Compound	Space group	System	Theory	Remark	Result
GeSiCSn	R3m	neutral silicon vacancy (V_Si), 28-site supercell	DFT-PBE	-	average DOS within approximately ±0.4 eV of the Fermi level 0.192 states/eV per atom
AlBN₂	P3m1	(112̄0) surface, thickness t = 8.6 Å	DFT-r2SCAN	-	conduction band minimum below the vacuum level 2.2 eV
AgAu	P4/mmm	-	DFT (LDA)	-	V/N 16 Å³ per atom
FeNiF4	Cmmm	(010) surface, 10.1 Å film	DFT-PBEsol	-	net magnetic moment μ 1.0 μB/atom
MnNiSe₂	R3m	2D sheet, 2 monolayers	DFT (LDA)	doubtful	E_vac − EF 4.5 eV
SnSiGe₂	I4̄2d	(110) surface, d_slab = 4.2 Å, hydrogen termination	DFT-PBE	-	film thickness t between the outermost non-hydrogen atom centers 2.183 angstrom; smallest separation between two non-hydrogen atoms 2.407 angstrom
BaSeS	Cc	(010) surface, thickness t = 4.9 Å	HSE06@PBE	-	calculated band-gap energy 2.8 eV
LuSi₂NbO₈	I4̄m2	substitutional gallium on the silicon site (Ga_Si) (site 1 of 2), 1 in every 6 substituted	DFT-HSE06	-	calculated max. energy gap near EF 3.468 eV; calculated HOMO-LUMO energy gap ΔEHL 0.000 eV; largest atomic spin magnetic moment 0.222 μ_B
La4Al3FeO12	Im-3m	-	DFT-PBE	-	net magnetic moment μ 0.1 μB/atom
Pt₃In₅Ga	I4̄m2	(100) surface, thickness t = 4.5 Å	AM05	-	average DOS within approximately ±0.2 eV of the Fermi level 0.653 states/eV per atom
Au₆CdZrSe₃S₃	R3	-	SCAN	-	calculated band-gap energy 0.4 eV
alpha-quartz germanium dioxide	P3₁21	(0001) surface, thickness t = 11.2 Å	DFT-r2SCAN	doubtful: it includes the strain energy of another functional's geometry	surface energy γ 1.2 J/m2